Simulation summary

[PET-OMat-S (machine-learned potential)] AuRuMn₂Sb₂ (P4̄m2), +2% [110] uniaxial strain: cell volume per atom = 20.3 Å³/atom
[ADP (force field)] Cu₂Ta (Fd3̄m), biaxial ε∥ = +0.8%, (110) plane: cell volume per atom = 14.4 Å³/atom
[rev-vdW-DF2] SnHfS₂Se₂ (P2/m): cell volume per atom = 24.4 Å³/atom
[r²SCAN] Hf₂Ge (I4/mcm), -1.5% [110] uniaxial strain: cell volume per atom = 19.0 Å³/atom
[rev-vdW-DF2] Hg₂Sn₂SeTe₃ (P3m1): cell volume per atom = 37.4 Å³/atom
[MACE-MPA-0 (machine-learned potential)] Ir₃AgNiRh (Amm2): cell volume per atom = 14.7 Å³/atom
[r²SCAN] Sn₄CdSe₅ (I4/m), biaxial ε∥ = +1.5%, (001) plane (remark: doubtful: the cells may differ in a second way, such as a distortion that only some of them made, so their differences needn't come from the stated change): cell volume per atom = 27.7 Å³/atom
[rev-vdW-DF2] Ge2Sb2Se5 (P-3m1), -1% uniaxial strain along [1-100]: cell volume per atom = 25.2 Å³/atom